HSE06 at r2SCAN's lattice gives the platinum-carbon pair (Pt<sub>Si</sub>–C<sub>Si</sub>) in diamond cubic Si (charge -1, Cs but nearly C3v symmetry) a ⟨d(C–Si)⟩ (defect C, 3 neighbors, 64-site cell, 1 k-point) of 1.934 Å.